Computed values

We ran r²SCAN on Fe4Nb5Si4 (I4/m) and found that its second-order elastic constant C16 is 2.3 GPa.

We ran r2SCAN+rVV10 on HoTe3 (Cmcm) and found that its hyperbolic bandwidth is 1.98 eV and its mean interband ε″ (800–2500 nm) is 17.

We ran r²SCAN on GaMgSr3 (Cmcm) and found that its avg. Bader vol. (Sr) is 27.8 Å^3, its avg. Bader vol. (Mg) is 47.5 Å^3 and its avg. Bader vol. (Ga) is 53.1 Å^3.

When Al2Zn15Ba2 (R-3m) is calculated with r²SCAN, the real relative permittivity (n² − k²) at 633 nm is -19 and the ε″(633 nm) is 44.

We ran r²SCAN on Rh12TaSc3 (P4/mmm) and found that its EFG tensor eigenvalue V_zz for Ta is -1.32 ×10²¹ V/m², its EFG asymmetry parameter η at the Ta site is 0.00, its magnitude of e²qQ/h at the Ta site is 101 MHz and its highest-frequency Ta NQR line is 21.7 MHz.

When InIr3Ti2 (P4/mmm) is calculated with r²SCAN, the maximum ρλ over the transport axes is 15.1 ×10⁻¹⁶ Ω m².

We ran r²SCAN on LaYCu2O2S2 (P4mm) and found that its electron band mass is 0.44 mₑ.

When CuRbCl3 (Pbcn) is calculated with r2SCAN+U+rVV10, the average Rb Bader charge is 0.88 e, the average Cu Bader charge is 1.01 e and the average Cl Bader charge is -0.63 e.

When SnGa3Rh4La2 (P-4m2) is calculated with r²SCAN, the shortest Rh–Ga bond length is 2.48 angstrom, the shortest Rh–Sn bond length is 2.60 angstrom and the shortest La–Rh bond length is 3.24 angstrom.

We ran r²SCAN on CuFeSc2 (P4/mmm) and found that its volume scaling exponent of the magnetic moment is 1.50 and its bulk modulus (K) is 79.9 GPa.

We ran r²SCAN on Pt2CaSr2 (P4/mbm) and found that its mean interband ε″ (800–2500 nm) is 28.

When AlInCu (P4/nmm) is calculated with r²SCAN, the 3d orbital population per Cu atom (occupied states) is 9.7, the centre of gravity of the occupied Cu 3d states with respect to the Fermi energy is -3.96 eV, the 5s orbital population per In atom (occupied states) is 1.1, the centre of gravity of the occupied In 5s states with respect to the Fermi energy is -5.97 eV, the 5p orbital population per In atom (occupied states) is 2.2 and the centre of gravity of the occupied In 5p states with respect to the Fermi energy is -3.58 eV.